Computed values

| Formula | Symmetry | Functional | Energy width ΔE of the hyperbolic window [eV] | Absorptive part ε2 of the interband dielectric function averaged from 800 to 2500 nm |
|---|---|---|---|---|
| Zr3CuO | Cmcm | r2SCAN | 0.00 | 29 |